Computed values

delafossite PdCoO2 [R-3m], -1% biaxial strain in the (0001) plane by DFT (LDA) -> strain energy E<sub>s</sub> 2.827 meV/atom, half-trace of the in-plane stress tensor (compression negative) -4.380 GPa
Co<sub>6</sub>IrTi<sub>4</sub>Ge<sub>6</sub> [Im-3m] by DFT (PBE) -> formation energy from the elements -0.52 eV atom⁻¹
GaYN<sub>2</sub> [R-3m] by optB88-vdW -> theoretical energy band gap 1.56 eV
CoCu [P-6m2], +1.6% biaxial strain in the (10-10) plane, other dimensions held by DFT (PBE) -> N(E) within ~0.2 eV of E<sub>F</sub> 0.971 states/eV per atom, average band velocity magnitude at E<sub>F</sub> 3.315 10⁵ m/s, spin polarization around the Fermi energy -65.49 %, maximum spin magnetic moment on a single atom 1.639 μB, strain energy E<sub>s</sub> 6.215 meV/atom, half-trace of the in-plane stress tensor (compression negative) 5.441 GPa